First-principles data

At the ωB97M-V/SMD//B3LYP-D4 level, the second transition state in the aqueous cleavage of the Si-O bond of Si(OH)3-OAs(OH)2 (a cluster model of arsenic-doped oxide) by OH⁻ with N(CH3)4⁺ (3 further explicit waters, etchant at 1 mol/L, its parts already together, associative path; at this point: Si-O breaks) shows a WBI(Si–O_leaving) of 0.26, an IAO charge on the central Si atom of 1.86 e and an IAO charge q(O) of the leaving atom of -0.97 e. At the HSE06 level, substitutional Pt neighboring a F interstitial in c-silicon (global-minimum configuration found for each charge state) shows a lowest principal elastic dipole moment at charge -1 and E_F = E_v (positive sign: defect expands the lattice) of -6.6 eV, an intermediate principal value of the force dipole tensor (elastic dipole, positive for dilation of the crystal) in the -1 charge state, E_F at the valence band top of 0.4 eV and a largest elastic dipole eigenvalue at charge -1, Fermi energy at the valence-band maximum (positive if the lattice expands) of 16.9 eV. At the HSE06 on r2SCAN+rVV10 geometries level, monoclinic (P21/c) Hf0.5Zr0.5O2 with Sc on 6.25% of the cation sites and P on 6.25% of the cation sites (stress-free, one quasi-random Hf14Zr14Sc2P2O64 cell) (remark: not checked against measurements) shows a HOMO energy relative to the polar Pca2_1 phase, anion-aligned of -0.01 eV and a CBM position referenced to the CBM of the polar Pca21 phase, using anion alignment of -0.04 eV. According to ωB97M-V//r2SCAN+rVV10, the etch step *TiCl2 + *O + HF(g) + H2O(g) → *TiCl2-F + *O-H + H2O(g), where F is shared with Ti (HF splitting its H-F bond over TiCl2 and O, with H2O as the proton's relay) on Cl-terminated rutile TiO2(110) with terminal and bridging chlorine coverages of 2.6 and 2.6 nm⁻², respectively (site containing one Ti center with initial ligands O (1.83, 1.84, 1.96, 2.01 Å) and Cl (2.47, 2.50 Å), 1.15 nm² slab cell) (remark: not checked against measurements; includes the strain of a crowded layer; sensitive to the slab's thickness) has an initial-state coadsorption energy E_coads for both molecules (negative values indicate binding) of -2.21 eV. At the rev-vdW-DF2 level, subsurface interstitial P under the Si/Ti-terminated TiSi(210) surface (axes b < c < a, 1.0 P atoms/nm², most stable site 2.15 to 4.3 Å deep) (remark: metastable, as a structure with a displaced host atom lies over 1 eV lower) shows a greatest distance moved by a host atom of 0.39 Å and an energy cost of distorting the host lattice of 1.41 eV. According to HSE06 on r2SCAN geometries, an O atom (bonded to 4 Zn; 3.21 Å from the defect) at an O vacancy holding two H (charge +2; as one H on metal and a hydroxyl; the missing O was bonded to 1 Ga and 3 Zn; nearest metals Zn at 1.7 Å, Zn at 2.0 Å, Zn at 2.9 Å, Ga at 3.0 Å and Zn at 3.1 Å) in amorphous Ga-Zn mixed oxide with a molar Ga-to-Zn ratio of 1:2 (remark: such values missed their lab check; a learned potential made the glass; includes a lasting rearrangement of the glass) has an electric quadrupole coupling constant C_Q of the O-17 nucleus of 2.93 MHz. According to PBE0-D3(BJ)//ωB97X-D3(BJ), the gas-phase dissociation NbF5(NCMe) → NbF5 + MeCN (NCMe: acetonitrile) (remark: not checked against measurements) has a dissociation energy at 0 K of 0.82 eV. According to ωB97X-D3(BJ), the gas-phase protolysis In(CH3)Cl2 + HCl → InCl3 + CH4 has an In–C interatomic distance for the bond that reacts in the first reactant of 2.11 Å, a Mayer bond index for the In-C bond that reacts in the first reactant of 1.08, a q_Hirshfeld(In) in the first reactant of 0.64 e, a separation between the H and Cl atoms of the second reactant's reacting bond of 1.28 Å and a Mayer bond order of the reacting H-Cl bond in the second reactant of 0.99. At the HISS level, substitutional Sc on the Hf site neighboring a Cu interstitial in monoclinic hafnium oxide in P21/c (spin magnetic moments of 1 and 0 μB in charge states -1 and -2, respectively) (remark: one charge is never the lowest (negative U); such barriers missed their lab check, and real ones can be far lower) shows a classical activation energy for electron capture at charge -1, from the CC diagram of 0.00 eV and an E_b (Marcus), electron capture, q = -1 of 0.00 eV. According to r2SCAN+rVV10//rev-vdW-DF2, the reaction Ru(dmpd)* → Ru* + dmpd* on Ru(10-15) precovered with 13.3 O per nm² (1.35 nm² cell, dmpd: 2,4-dimethylpentadienyl) (remark: the same calculation in rev-vdW-DF2 missed its lab check on clean surfaces' barriers; the surface itself rearranges; the layer rearranges into a higher form than its reference, and a lower one may exist; the search may have missed a lower arrangement of the layer; only an estimate, as no saddle converged) has an E_TS − E_IS, with the adsorbed reactant as initial state of 3.58 eV. According to HSE06 on r2SCAN geometries, an O atom (bonded to 3 In and 1 Zn; 3.89 Å from the defect) at an O vacancy holding one H (charge -1; as H on metal; the missing O was bonded to 3 In and 1 Zn; nearest metals In at 2.1 Å, In at 2.1 Å, Zn at 2.2 Å, In at 2.6 Å and Zn at 3.7 Å) in In-Ga-Zn oxide (amorphous, 10:1:1 metal atomic ratio) (remark: such values missed their lab check; a learned potential made the glass; it may ionize in a larger cell; metals trap two of the electrons, and in HSE06 such forms are almost never as stable as charge +1) has an electric quadrupole coupling constant C_Q of the O-17 nucleus of 3.39 MHz. At the r2SCAN+rVV10 level, the reaction TiCl4 → TiCl3* + Cl* (dissociative adsorption) on bare GaN(10-10) (0.99 nm² supercell) (remark: other bonds change too; the saddle covers only a later part of the step) shows a theoretical energy gap of the thin slab including surface states at the reaction's saddle point of 1.22 eV. At the optB86b-vdW on r2SCAN geometries level, an Ir interstitial in cubic TiN (titanium nitride) in Fm-3m (remark: not checked against measurements) shows an E_sol(Ir) vs. bulk Ir of 10.70 eV. According to transition-state theory on PBEsol, a single Pt atom adsorbed at an A-type, square-microfaceted step of Rh(111) (remark: the same calculation in r2SCAN+rVV10 missed its lab check on barriers) has a k_hop,down per path (T = 25 °C) of 180 s⁻¹, a k_hop,down per path (T = 100 °C) of 17000 s⁻¹, a k_hop,down per path (T = 250 °C) of 3.3e+06 s⁻¹ and a k_hop,down per path (T = 400 °C) of 6e+07 s⁻¹. According to ωB97M-V/SMD//B3LYP-D4 with no outer waters, the [PdI(H2O)3]⁺ cation in water (singlet square-planar complex) has a q_IAO(Pd) of 0.86 e, a q_IAO(I ligand) of -0.44 e, a ⟨q_IAO⟩ of the H₂O ligands of 0.19 e and an IAO charge on the most positive H of 0.454 e. At the r2SCAN+rVV10 level, a two-layer WSSe stack with atomic planes S, W, Se, Se, W, S from bottom to top, in the intermediate stacking halfway between AbA BcB and AbA CaC (biaxial strain of -4%, stacking sequence read from the bottom up, capital letters denote anions) (remark: not checked against measurements) shows a relative energy with respect to AbA BcB stacking of 10.54 meV per unit cell and an interlayer distance between facing atomic planes of 3.467 Å. At the DD-PBE0 on HSE06 geometries level, substitutional Ta on the Hf site neighboring an O monovacancy in ordered Hf0.5Zr0.5O2 in Pc (polar orthorhombic phase, Hf and Zr in alternate (001) planes, charge 0, spin 1/2, on the O site with 2 Hf and 2 Zr at a mean 2.19 Å, about C1 symmetry, nucleus: Hf with 6 O at 2.02 to 2.23 Å, 3.52 Å from the atom with the most spin) shows a net spin within the atom's Voronoi cell of 0.013 electrons. According to RPBE, one Ta atom adsorbed on the Ir(111) slab with an applied equibiaxial tensile strain of 1.5% (remark: not checked against measurements) has a lowest hopping diffusion barrier of 0.564 eV. According to r2SCAN ΔSCF on r2SCAN+rVV10 geometries, a C atom (bonded to O and 2 C; one of 2 alike) of intact adsorbed acetylacetone (enol) on F/a-Al2O3 at 7.2 F atoms nm⁻² (at a coverage of 0.90/nm²) (remark: not checked against measurements; one small patch, and a learned potential made the glass; the surface is metastable, as it has a lower form; less sure, as electrons probably drifted into a level that the hole pulls down) has a ΔE_B(C 1s) relative to C bonded to O and 2 C in the free Hacac molecule, C–O 1.25 Å, C–C 1.43–1.50 Å of 1.07 eV and a final-state (screening) part of the C 1s shift (relative to C bonded to O and 2 C in gaseous Hacac, C-O 1.25 Å, C-C 1.43 to 1.50 Å) of -0.92 eV. At the B3LYP-D4/C-PCM with no outer waters level, the neutral complex [MoO(HPO4)(H2O)4] in water (distorted octahedral, singlet, ligand bound by 1 phosphoryl O, protonated at phosphoryl O; ligand, in any protonation state: phosphate) shows an O–H bond length for the most positively charged H of 0.972 Å, a zero-point energy of 343.6 kJ/mol and a number of atoms coordinated to Mo of 6. At the r2SCAN+rVV10 level, Ti_6/RuAl(110) (clean surface) (unreacted adsorbed state) (remark: this method missed its lab check; the slab's magnetism may be an artefact) shows an energy of the heaped or upright form relative to the flat-lying form of 2.31 eV. According to r²SCAN, P on Te's site next to a vacancy of Te in zinc-blende CdTe in F-43m (charge +1, Cs symmetry, local vibrational mode: the 2nd highest of 4 found about its light atoms) has a kinetic energy distribution (KED) fraction for the P atom in the defect of 0.88, a fraction of the mode's kinetic energy on a Cd atom 2.51 Å from the defect's P atom (larger fraction of 2 such atoms) of 0.06, a lower of the kinetic energy distribution (KED) fractions for the 2 cadmium atoms 2.51 Å from the defect's phosphorus of 0.06 and an angular deviation from ⟨110⟩ of the motion of the phosphorus atom in the defect of 0 °. At the PBEsol level, the band of the Si-Cl stretch of Cl bonded to Si (one mode per cell) at the reacting site after the step O-H* + SiMe3Cl → O-SiMe2Cl* + CH4 on Q³ α-cristobalite SiO2(101) surface (4.9 SiOH nm⁻²) (cell area 1.6 nm²) (remark: the product may have lower forms) shows an avg. bond length (stretching bonds) of 2.125 Å. According to RPBE//r2SCAN+rVV10, the reaction Li(tfac)* → Li vacancy + Li(tfac)(g) (tfac = trifluoroacetylacetonate) at a top Li atom (originally bonded to 5 F) on LiF(100) facet (1.18 nm² surface cell) (remark: not checked against measurements) has an E_des of the etch product of 1.19 eV. According to LAK on r2SCAN geometries, an O atom (bonded to 3 Ga; to 1 In and 2 Ga without the defect; 2.57 Å from the defect) at interstitial H (charge -1; as a hydroxyl; nearest metals Ga at 2.3 Å, Ga at 2.5 Å, Ga at 2.6 Å, Ga at 2.7 Å and Ga at 2.7 Å) in amorphous In-Ga mixed oxide with a molar In-to-Ga ratio of 1:5 (remark: such values missed their lab check; a learned potential made the glass; metals trap two of the electrons, and in HSE06 such forms are almost never as stable as charge +1; includes a lasting rearrangement of the glass) has an electric quadrupole coupling constant C_Q of the O-17 nucleus of -4.19 MHz. According to rev-vdW-DF2, the decomposition of surface-bound CH2CHCH to surface-bound C2H2 and CH2 on aluminum-terminated NiAl(100) has a r‡(C–C), breaking bond of 2.06 Å, a magnitude of the imaginary frequency at the transition state in the rigid-slab approximation of 404 1/cm, a net Bader charge of the adsorbate at the transition state of -2.88 e and an E_ZPE(TS) − E_ZPE(IS) of -0.07 eV. According to PBEsol on rescaled r2SCAN geometries, boron trapped by the aluminum vacancy in cubic AlMo3 in Pm-3n (B coordinated by 12 Mo) (remark: not checked against measurements) has an E_b of interstitial B to the vacancy (no ZPE, E_b > 0 for attraction) of 4.55 eV and a trapping energy of interstitial boron at the vacancy (positive if trapping is favourable, including r2SCAN zero-point energy) of 4.62 eV. At the r²SCAN level, a Zn atom (bonded to 4 O; 2.75 Å from the defect) at an O vacancy (charge +2; the missing O was bonded to 2 In and 2 Zn; nearest metals In at 2.1 Å, Zn at 2.4 Å, In at 2.5 Å, Zn at 2.7 Å and Zn at 2.9 Å) in In-Ga-Zn oxide (amorphous, 5:1:3 metal atomic ratio) (remark: such values missed their lab check; a learned potential made the glass; includes a lasting rearrangement of the glass) shows a zinc-67 quadrupolar coupling C_Q of 29.3 MHz and a η (EFG) of 0.71. According to r2SCAN on r2SCAN+rVV10 geometries, a Cl atom (in Cl4Ta; bonded to Ta; accepting an H bond from O) of the adsorbed product of the step O-H* + TaCl5 → O-TaCl4* + HCl on hydroxylated monoclinic ZrO2(-111) surface (4.5 bridging OH/nm²) (at a coverage of 0.75/nm²) (remark: the product may have lower forms) has a ground-state Bader charge of Cl of -0.60 e, a final-state Bader charge of Cl, including the core-hole charge of 0.06 e and an increase in the adsorbate's Bader electron population with the core hole (an overestimate of the charge transfer) of 0.21. At the LC-ωPBE-D3(BJ)/SMD//B3LYP-D4 level, the B-O bond-breaking reaction in wet etching of borosilicate glass (modeled as a B(OH)F-OSi(OH)3 cluster) by aqueous H2F3⁻ (microsolvated by 3 extra waters, 1 mol/L etchant, associative route) (remark: this method missed its lab check; the change with temperature is unreliable; rough, as its top isn't a saddle) shows a log10 of the pseudo-first-order Eyring rate constant per bond in s⁻¹ at 80 °C and 1 mol/L etchant of 5.9. According to r2SCAN+rVV10, one Ca atom on free-standing 1L 1H-MoS2 with a 21.8°-misoriented 5-7 tilt boundary with Mo-Mo bonds (remark: this method missed its lab check) has an E_sheet + E_free atom − E_sheet+atom at the most stable site of 4.96 eV, a relative energy of the deepest site (zero: Ca atom in its bulk) of -2.73 eV and an energy change from an adatom on the pristine sheet to the most stable site of -3.20 eV. At the r2SCAN with semicore states level, a Ga atom (bonded to 5 O at 1.85 to 2.04 Å) in amorphous Ga2O3 (quenched structure 6, no defects) (remark: such values missed their lab check; a learned potential made the glass; the sign means little, as η is near 1) shows a ⁷¹Ga C_Q of -33.6 MHz.